DFT results

crystal & space group & functional & result \\
\hline
LaAsO$_{4}$ (lanthanum orthoarsenate) & I4$_{1}$/amd & DFT-r2SCAN & density-of-states mass of conduction electrons 0.61 mₑ; effective DOS N$_{c}$ (T = 300 K) 1.2e+19 cm⁻³; energy of the next conduction band above the lowest one 0.96 eV; m$_{h}$ 2.5 mₑ; hole density-of-states effective mass 11 mₑ; N$_{V}$ (300 K) 8.7e+20 cm⁻³ \\
Ca$_{3}$Pt$_{2}$Ga$_{4}$ & C2/m & DFT-r2SCAN & interband part of Im ε(ω) at a photon energy of 3 eV 8.4; interband part of Im ε(ω) at a photon energy of 5 eV 5.6 \\
Ca$_{2}$AuAl & P2$_{1}$/m & DFT-r2SCAN & mean atoms-in-molecules (AIM) basin volume for Ca 16.3 Å^3; mean atoms-in-molecules (AIM) basin volume for Au 43.6 Å^3; mean atoms-in-molecules (AIM) basin volume for Al 31.9 Å^3 \\
K3HgNi2F9 & P-3m1 & r2SCAN+U & E$_{hull}$ 24 meV atom⁻¹; ρ 4.61 g/cm³; E$_{form}$ (SOC) -2.485 eV per atom \\
LaMgFe$_{2}$O$_{6}$ & P1 & r2SCAN+U shifted to the HSE06 gap & refractive index n at 31° from [010] (λ = 589 nm) 1.77; n (λ = 589 nm, E at 31° to a) 2.03; n at 589 nm along the indicatrix axis 37° from the crystallographic c axis 2.14 \\
HfZrNbAu & P4mm & DFT-r2SCAN & V$_{zz}$ at the Hf nucleus 8.65 ×10²¹ V/m²; asymmetry parameter η of the Hf EFG tensor 0.00; abs(C$_{Q}$) for Hf 705 MHz; position of the highest-frequency peak in the hafnium NQR spectrum 151 MHz; V$_{zz}$ at the Zr nucleus 3.60 ×10²¹ V/m²; asymmetry parameter η of the Zr EFG tensor 0.00 \\
KV$_{2}$SbO$_{8}$ & Pnma & DFT-r2SCAN & effective mass of electrons 3.70 mₑ \\
ScAu$_{2}$Zn$_{2}$ & P2$_{1}$/m & DFT-r2SCAN & mean atoms-in-molecules (AIM) basin volume for Sc 10.4 Å^3; mean atoms-in-molecules (AIM) basin volume for Au 22.6 Å^3; mean atoms-in-molecules (AIM) basin volume for Zn 14.1 Å^3 \\
SrLaPt & Pmmn & r2SCAN+rVV10 & CIELAB lightness L* 80; a* value -7; b* value 22; chroma in the CIE L*a*b* colour space 23 \\
V2WMn & P4/mmm & DFT-r2SCAN & shortest V–Mn bond length 2.61 angstrom; shortest V–W bond length 2.64 angstrom \\
ScPt$_{6}$Cu & P4/mmm & DFT-r2SCAN & DOS(E$_{F}$) 0.95 per eV per atom \\
MgMn$_{4}$O$_{8}$ & Pm & r2SCAN+U & shortest Mn–O bond length 1.86 angstrom; shortest Mg–O bond length 1.94 angstrom \\
Ba12PtAu5 & C2/m & r2SCAN+rVV10 & formation energy from the elements -0.54 eV per atom \\
CsRb$_{2}$CdBr$_{5}$ & I4/mcm & r2SCAN+rVV10 & density-of-states mass of conduction electrons 0.47 mₑ; effective DOS N$_{c}$ (T = 300 K) 8.1e+18 cm⁻³; energy of the next conduction band above the lowest one 0.95 eV; m$_{h}$ 4.7 mₑ; hole density-of-states effective mass 3.8 mₑ; N$_{V}$ (300 K) 1.8e+20 cm⁻³ \\
Co$_{3}$InN & Pm-3m & DFT-r2SCAN & V$_{zz}$ at the Co nucleus 4.97 ×10²¹ V/m²; asymmetry parameter η of the Co EFG tensor 0.00; abs(C$_{Q}$) for Co 50.5 MHz; position of the highest-frequency peak in the cobalt NQR spectrum 10.8 MHz; V$_{zz}$ at the In nucleus 0.00 ×10²¹ V/m²; V$_{zz}$ at the N nucleus 0.00 ×10²¹ V/m² \\
La$_{8}$Au$_{2}$Zn & C2/m & DFT-r2SCAN & Fermi-level DOS projected onto La 5d orbitals (per eV per La atom) 1.01; Fermi-level DOS projected onto La 4f orbitals (per eV per La atom) 0.13; Fermi-level DOS projected onto Au 5d orbitals (per eV per Au atom) 0.075; Fermi-level DOS projected onto Zn 3d orbitals (per eV per Zn atom) 0.018 \\